First-principles data

DFT-HSE06 gives orthorhombic CsCuZrSe₃ (Cmcm, no. 63) a net magnetization of 0.00 μB/atom.
DFT-r2SCAN predicts that K2PdF4 (C2/m) has a theoretical density of 3.60 g/cm³, a decomposition energy ΔEd (compound minus competing phases) of -37 meV/atom and an E_coh of 3.72 eV/atom.
DFT-r2SCAN predicts that rhombohedral Ca₅Lu₃As₆ (R3, no. 146) has a volume per atom of 23.8 Å^3/atom.
G0W0@r2SCAN predicts that tetragonal SrAgTeF (P4/nmm, no. 129) (gap: G0W0, wavelength: 450, thickness: 500) has a calculated G0W0 band gap to which the spectrum is shifted of 2.58 eV.
DFT-r2SCAN gives hexagonal Mg₇Zn₆ (P6/mmm, no. 191) an E_form of -0.06 eV/atom.
r2SCAN+rVV10 gives Na2Mg3Cl8 (R-3m) (species: H2O) an energy release (−ΔE) on reactive uptake of H₂O of 1.01 eV per molecule and a H₂O mass uptake (step 1) of 11.9 %.
DFT-PBE gives orthorhombic TaIrGe (Pnma, no. 62) a theoretical density of 15.66 g/cm³, an E_coh of 6.84 eV/atom and a DOS at the Fermi level of 0.21 per eV per atom.
r2SCAN+rVV10 gives Na2LaBiS4 (C2) a volume per atom of 24.3 Å^3/atom.